Crystal	Space group	Case	lab value	Functional	Remark	Result
Sc<sub>4</sub>BBrCl<sub>4</sub>(0 1 0) surface	C2/m	7.1 Å thick film	-	HSEsol	doubtful	calculated E<sub>g</sub> 0.28 eV
SiBiTe<sub>3</sub>	P-31m	-	-	r²SCAN+rVV10	-	harmonic average of the effective mass of holes over crystal directions 0.678 m₀
InGa5TeSe5	-	sheet	-	HSE06	-	calculated widest DOS gap near the Fermi level E<sub>F</sub> 2.572 eV; calculated gap between the highest occupied and lowest unoccupied levels 2.572 eV
alpha-boron	-	substitutional Ge (Ge<sub>B</sub>) (6-fold site), 1 out of 48	undoped B (phase not stated): band gap = 1.55 eV (298 K)	r²SCAN	-	calculated widest DOS gap near the Fermi level E<sub>F</sub> 1.128 eV; calculated gap between the highest occupied and lowest unoccupied levels 0.000 eV
Zn<sub>9</sub>Sc<sub>2</sub>Ca(1 0 0) surface	C2/m	8.5 Å thick film	-	r²SCAN+D3(BJ)	-	calculated E<sub>g</sub> 0.00 eV
As2SSe2	P-1	Sn substituting for As (next to 3 Se), 1 in 12	-	PBEsol+D3(BJ)	doubtful: it includes the strain energy of another functional's geometry	substitutional energy -0.54 eV
gallium(III) sulfide (Ga<sub>2</sub>S<sub>3</sub>)	-	substitutional Co on the Ga site (Co<sub>Ga</sub>) (6-fold site) in a sheet, 1 out of 16	-	r²SCAN	doubtful	ionization potential 6.85 eV
BaMoF6	R-3m	(11-20) surface, 11.2 Å film	-	HSE06	-	electron affinity (EA) 4.97 eV
LaH<sub>2</sub>I	P-3m1	-	-	MS-PBEl	-	effective mass of electrons 1.10 m₀
wurtzite-stannite Cu<sub>2</sub>MgSiS<sub>4</sub>	-	substitutional Mn on the Cu site (Mn<sub>Cu</sub>), 1 out of 8	-	HSE06	-	lattice parameter a 7.577 Å; b-axis lattice constant 6.496 Å; lattice constant c 6.226 Å; mean dopant–neighbour distance over the 4 closest atoms 2.397 Å; relative variation of the volume per atom 0.965 %
AgAuLaGe<sub>2</sub>	I-4m2	-	-	MS0	-	density of states N(E) averaged over approximately E<sub>F</sub> ± 0.4 eV 0.260 states/eV per atom
BaCuGa2	Cmcm	(001) surface, 10.6 Å film	-	r²SCAN+D3(BJ)-ATM	-	surface energy per unit area 1.02 J/m^2
Mo<sub>5</sub>S<sub>6</sub>Se<sub>4</sub>	Cm	-	-	r²SCAN+D3(BJ)	-	harmonic average of the effective mass of holes over crystal directions 0.805 m₀
Hf5ZnSb3	P63/mcm	-	-	r²SCAN	-	density of states N(E) averaged over approximately E<sub>F</sub> ± 0.4 eV 0.429 states/eV per atom
Pd<sub>3</sub>Zr	I4/mmm	-	-	SOGGA	-	calculated E<sub>g</sub> 0.00 eV
AuTa<sub>8</sub>	C2/m	-	-	PET-OMat-S (machine-learned potential)	-	average volume per atom 18.2 Å3/atom
Pt<sub>2</sub>Mo(1 0 0) surface	Immm	6.9 Å thick film	-	rev-vdW-DF2	doubtful: it includes the strain energy of another functional's geometry	surface energy per unit area 2.83 J/m^2
Zr5Ti3Se8	Cm	-	-	r²SCAN	doubtful: the cell and its end members may not have kept one structure	formation energy referenced to the Pnma phases of TiSe and ZrSe 9.281 meV atom⁻¹
Ga<sub>4</sub>Cu<sub>4</sub>Ca<sub>3</sub>	I-43m	-	-	r²SCAN	-	lattice parameter a 7.473 Å; density ρ 5.200 g/cm^3; average nearest-neighbor distance 2.532 Å; shortest interatomic distance 2.327 Å
monoclinic Ba2ThCu2Se5 (010)	C2/m, #12	4.2 Å thin film	-	r²SCAN	-	electron affinity (EA) 2.54 eV
CoLa<sub>4</sub>Te<sub>2</sub>(1 0 0) surface	I4/mmm	12.1 Å thick film	-	r²SCAN	-	surface energy per unit area 0.58 J/m^2
Zr<sub>2</sub>Sb(1 0 0) surface	I4/mmm	8.2 Å thick film	-	PBEsol	-	surface energy per unit area 1.66 J/m^2
ZrTa2N	P4/nmm	(100) surface, 8.2 Å film	-	r²SCAN	-	average nearest-neighbor distance 2.281 Å; separation of the film's two opposite outermost atomic planes 6.626 Å; shortest interatomic distance 1.966 Å
Al3BN2P2	P-4m2	neutral N vacancy, 64-atom cell	-	r²SCAN	doubtful: the result may have an error that comes from the set-up or the analysis	highest spin magnetic moment among all atomic sites 0.067 μB
TlCdSbBr6	P312	(11-20) surface, 10.7 Å film	-	HISS	-	calculated E<sub>g</sub> 3.98 eV
MgHg2S3	Cmc21	-	-	HSE06	-	average volume per atom 24.8 Å3/atom
InCuSTe(0 1 0) surface	Cc	8.2 Å thick film	-	HSE06	-	calculated E<sub>g</sub> 1.78 eV
Mo2GaC MAX phase	P63/mmc	-	-	r²SCAN	-	density of states N(E) averaged over approximately E<sub>F</sub> ± 0.4 eV 0.547 states/eV per atom
YCuS2	P21/c	-	-	LDA	-	calculated widest DOS gap near the Fermi level E<sub>F</sub> 1.123 eV; calculated gap between the highest occupied and lowest unoccupied levels 1.123 eV
BiCaS<sub>2</sub>Cl	C2/m	substitutional Ge on the Bi site (Ge<sub>Bi</sub>), 1 out of 6	-	PBEsol	-	total magnetic moment per cell 1 μB; highest spin magnetic moment among all atomic sites 0.159 μB
Sn<sub>3</sub>VSSe<sub>7</sub>	Pm	freestanding sheet, thickness of 2 layers	-	rVV10	-	density of states N(E) averaged over approximately E<sub>F</sub> ± 0.2 eV 0.263 states/eV per atom; spin polarisation in the vicinity of the Fermi level 40.18 %; highest spin magnetic moment among all atomic sites 0.756 μB
CdPb<sub>2</sub>SeTe<sub>2</sub>	P-3m1	-	-	r²SCAN	-	lattice parameter a 4.434 Å; lattice constant c 10.82 Å